Simulation summary

Task: estimate the HSE06 result for a F–Li defect pair (F_O–Li_Ga) in β-Ga2O3 (charge +2, spin 3/2, on the Ga site with 4 O at a mean 1.84 Å and the O site with 4 Ga at a mean 2.01 Å, about Cs symmetry, nucleus: O with 1 Li at 1.89 Å and 2 Ga at 1.89 to 2.02 Å, 2.99 Å from the atom with the most spin, mean of 2 alike) (remark: the ground state is unsure).
Answer: net p spin on the atom (in its PAW sphere) 0.667 electrons

Q: What does HSE06 give for a Ti–O defect pair (Ti_Hf–O_i) in polar orthorhombic HfO2 [Pca21] (charge -1, spin 1/2, about C1 symmetry, nucleus: O with 1 Ti at 1.92 Å, 1 O at 2.02 Å and 2 Hf at 2.08 to 2.39 Å, part of the defect, 2.02 Å from the atom with the most spin) (remark: this charge is never the stable one; the electron may be partly the host's own)?
A: The net p spin on the atom (in its PAW sphere) is 0.330 electrons.

Task: estimate the HSE06 result for a F–Si defect pair (F_O–Si_Hf) in hafnon (HfSiO4) (charge 0, spin 1/2, about C1 symmetry, nucleus: O with 2 Si at 1.66 to 1.70 Å and 1 Hf at 2.30 Å, 1.7 Å from the atom with the most spin).
Answer: net p spin on the atom (in its PAW sphere) 0.032 electrons

Task: estimate the HSE06 result for a S–vacancy defect pair (S_O–Va_O) in wurtzite ZnO [P63mc] (charge +1, spin 1/2, about Cs symmetry, nucleus: O with 4 Zn at 1.94 to 1.99 Å, 4.73 Å from the atom with the most spin, mean of 2 alike) (remark: this charge is never the stable one).
Answer: net p spin on the atom (in its PAW sphere) 0.018 electrons